At the r2SCAN-D4/SMD//B3LYP-D4 level, the aqueous Si(SiH3)3–F + H3O⁺ acid hydrolysis reaction (Si–F cleavage, cluster model of Si following a halogen etch) (no further explicit waters, etchant at 1 mol/L, direct path with no adduct) (remark: this method missed its lab check; with so few waters the separated reactants lie too high, so the etchant seems too reactive) shows a Gibbs free energy of activation ΔG‡ at 25 °C for the greatest climb from the reactants or any previously reached minimum of 185.8 kJ/mol and a common logarithm of the transition-state theory (TST) rate per bond per second in 1 molar etchant at 25 °C of -19.8.

At the rev-vdW-DF2//r2SCAN+rVV10 level, the reaction Mg* + CO(g) → Mg(CO)* at a top Mg atom (originally bonded to 5 Cl) on MgCl2(10-14) (1.56 nm² cell) (remark: not checked against measurements) shows a ΔE_uptake of the ligand of -0.38 eV.

According to LAK on r2SCAN geometries, an In atom (with a share of the trapped electrons; neighbours O at 2.16, 2.16 and 2.18 Å; nearest metal Zn at 2.70 Å; 1.69 Å from the defect) at an O vacancy (charge 0; the missing O was bonded to 2 In and 2 Zn; nearest metals In at 1.7 Å, Zn at 2.2 Å, In at 2.4 Å, Zn at 2.6 Å and Zn at 3.3 Å) in amorphous In-Zn-O with In:Zn = 2:1 (remark: such values missed their lab check, which had only other elements; a learned potential made the glass; the sign means little, as η is near 1) has a C_Q(¹¹⁵In) of 251 MHz and a quadrupolar asymmetry of 0.94.

At the B2GP-PLYP-D3(BJ)//ωB97X-D3(BJ) level, the electron-induced heterolytic cleavage GaCl2Br → GaClBr⁺ + Cl⁻ in the gas phase (remark: not checked against measurements) shows a 0 K thermochemical threshold energy of 8.48 eV.

According to r²SCAN, F at the fcc Ir Σ9 (114)[1-10] symmetric tilt GB (one solute atom per 1.25 nm²) (remark: this method missed its lab check) has an E_seg at the most favorable segregation site, relative to a substitutional site in bulk Ir (negative if bound) of -1.67 eV.

At the r2SCAN+rVV10 level, MoOCl4 adsorbed on a full inhibitor layer of acetic acid (bound by AcOH → C2H3O2* + ½ H2; 5.6 per nm²), less one molecule per cell, on clean TiN (100) facet (1.78 nm² cell) (remark: not checked against measurements) shows a molecular adsorption energy (negative if bound) of -4.09 eV.

At the optB88-vdW//rev-vdW-DF2 level, the elementary step SiH2OH* + * → SiH2* + OH* on Si-terminated Mo3Si(110) (remark: not checked against measurements) shows a Δ_rE for separately adsorbed species of 0.06 eV.

At the transition-state theory on r2SCAN+rVV10 level, one He atom in glassy Si3N4 (remark: not checked against measurements; a learned potential made the glass; uncertain by an order of magnitude or more; a real film may be far more permeable) shows a log10 permeability in mol/(m s Pa) at 25 °C (dilute-gas limit, median of 5 cells) of -51.8, a log10 permeability in mol/(m s Pa) at 200 °C (dilute-gas limit, median of 5 cells) of -37.7, a log10 permeability in mol/(m s Pa) at 400 °C (dilute-gas limit, median of 5 cells) of -30.5 and a log10 permeability in mol/(m s Pa) at 900 °C (dilute-gas limit, median of 5 cells) of -23.3.

According to r²SCAN, a Zn atom (neighbours O at 1.94, 2.00 and 2.00 Å; H at 1.61 Å; nearest metal Ga at 2.81 Å; 1.61 Å from the defect) at an O vacancy holding one H (charge -1; as H on metal; the missing O was bonded to 1 In, 1 Ga and 1 Zn; nearest metals In at 1.6 Å, Ga at 1.7 Å, Zn at 2.5 Å, Zn at 2.7 Å and Ga at 3.7 Å) in non-crystalline InGaZnO4 (remark: such values missed their lab check; a learned potential made the glass; metals trap two of the electrons, and in HSE06 such forms are almost never as stable as charge +1) has a zinc-67 quadrupolar coupling C_Q of 17.5 MHz and a quadrupolar asymmetry of 0.69.

At the RPBE//rev-vdW-DF2 level, Ru(cyclo[CCHCHCHCHCH])(chd) adsorbed on Ru(10-15) (chd: 1,3-cyclohexadiene) (remark: the same calculation in rev-vdW-DF2 missed its lab check) shows a formation energy relative to Ru(s), CH4(g) and H2(g) of 12.93 eV.

At the LAK ΔSCF on r2SCAN geometries level, a Zn atom (neighbours O at 1.97, 2.02 and 2.07 Å; H at 1.61 Å; nearest metal Zn at 2.90 Å; 1.61 Å from the defect) at interstitial H (charge -1; as H on metal; nearest metals Zn at 1.6 Å, Zn at 1.9 Å, In at 2.9 Å, Zn at 3.0 Å and Zn at 3.0 Å) in amorphous In-Zn-O with In:Zn = 1:3 (remark: not checked against measurements; a learned potential made the glass; usually not the lowest form at this charge; without the cell's charged background, about 0.2 eV higher per unit of positive charge) shows a ΔBE(Zn 2p) relative to the Zn mean in the defect-free film of 0.29 eV.

At the LAK on r2SCAN geometries level, a Ga atom (bonded to 4 O at 1.81 to 1.91 Å) in a-InGaZnO (In:Ga:Zn = 1:3:2) (defect-free, quenched sample 1) (remark: such values missed their lab check; a learned potential made the glass) shows a C_Q (e²qQ/h) of ⁷¹Ga of -21.8 MHz.

At the HISS level, an O vacancy near the HfO2-on-Si(001) interface after H addition to the defect (0.3 Å into the amorphous HfO2 from interface 1, the upper (001) face of Si against HfO2) (remark: one site in one model; a metastable level in HSE06; the passivant doesn't stay bonded at the defect; the defect moves or rebonds away from this site; its depth differs with its charge; the same calculation in HSE06 missed its lab check) shows a (+2/+1) charge transition level above the Si VBM of 0.55 eV.

At the r2SCAN+rVV10 level, (cyclopentadienyl)tris(dimethylamido)hafnium adsorbed on a full inhibitor layer of pyridine (bound by pyridine → C5H4N* + ½ H2; 4.7 per nm²) on bare W(110) slab (1.48 nm² cell) (remark: not checked against measurements) shows a molecular adsorption energy (negative if bound) of -0.71 eV.

At the r²SCAN level, a complex of a N dopant on an O site and a Ge dopant on an Y site (N_O–Ge_Y) in C-type yttria (charge +4, C1 symmetry, local vibrational mode: the highest of 4 found about its light atoms) shows a KE(defect N)/KE(mode) of 0.64, a mode kinetic energy fraction on O at 1.45 Å from the defect's N of 0.20, a mode kinetic energy fraction on O at 1.48 Å from the defect's N of 0.13 and an angle between ⟨110⟩ and the displacement of the defect N atom of 9 deg.

According to r²SCAN, [001](010) slip in palladium monogermanide (PdGe) in #62 (between atomic planes 1.78 Å apart, axes b < a < c) (remark: not checked against measurements) has an unstable stacking fault energy γ_usf with relaxation only normal to the slip plane of 1190 mJ/m², a normalized displacement at the GSFE curve maximum, with atoms relaxed only normal to the fault plane of 0.29 and a τ_max (relaxed only along the normal) of 11.89 GPa.

At the PBE0-D3(BJ) level, the gas-phase reaction Mo(CO)5(SMe2) → Mo(CO)4(SMe2) + CO (remark: this method missed its lab check) shows a bond dissociation enthalpy at 298 K of 160.0 kJ/mol and a ΔS_rxn at 298 K and 1 bar of 155 J/(mol K).

At the optB88-vdW//rev-vdW-DF2 level, the reaction SiCl2N(CH3)2* → SiClN(CH3)2* + Cl* on Si-terminated NbSi2(10-12) (remark: not checked against measurements) shows a Δ_rE for separately adsorbed species of -0.23 eV.

At the PBE0-D3(BJ) on r2SCAN+rVV10 geometries level, the reaction Hf-O + H2O → Hf-OH + H-O of one molecule with one Hf-O bond in amorphous HfSiO4 (at one 2.1 Å bond picked for a low transition state, with the attacked Hf bonded to 5 O, and the leaving O to 3 Hf at angles of 97° and 108° to the bond) (remark: a learned potential made the glass) shows a computed band gap at Γ of the host cell before the molecule is added of 6.72 eV and a computed Γ-point electronic gap of the cell in the initial state (molecule in place, not yet reacted) of 6.79 eV.

At the r²SCAN level, Mn on Ti's site in TiAlN2 in I41/amd (an ordered alloy) shows a Mn Bader charge of 1.44 e, a magnetic moment on the Mn atom of 3.14 Bohr magnetons, a V_rel of -0.4 Å3 and a minimum Mn-N distance of 2.05 Å.

At the r2SCAN on HSE06 geometries level, P on Si's site in Si2N2O in Cmc21 (charge -2, spin 1/2, about C1 symmetry, nucleus: N with 2 Si at 1.63 Å, 2.68 Å from the atom with the most spin) (remark: this charge is never the stable one) shows a ¹⁴N quadrupole coupling constant e²qQ/h of 0.96 MHz and a spin density integrated over the atom's Voronoi cell of 0.087 electrons.

According to RPBE, an adsorbed molybdenum cluster of 5 atoms on clean TiC(100) (unreacted with the surface) (remark: the same calculation in r2SCAN+rVV10 missed its lab check) has an energy of the heaped or upright form less the flat-lying form of -0.38 eV.

According to ωB97M(2)//PBE0-D3(BJ), the gas-phase reaction ZrCl4(NCMe) → ZrCl4 + MeCN (NCMe: acetonitrile) (remark: not checked against measurements) has a bond dissociation enthalpy at 298 K of 68.1 kJ/mol.

According to a collision-limit estimate on ωB97M(2)//PBE0-D3(BJ), the gas-phase reaction Ni(thd)2 → Ni(thd) + thd (thd: 2,2,6,6-tetramethyl-3,5-heptanedionato) (remark: not checked against measurements; a ground state's spin is unsure) has a maximum possible log10 k∞ at 200 °C, k∞ in s⁻¹ of -20.9, a maximum possible log10 k∞ at 300 °C, k∞ in s⁻¹ of -13.2 and a maximum possible log10 k∞ at 400 °C, k∞ in s⁻¹ of -7.8.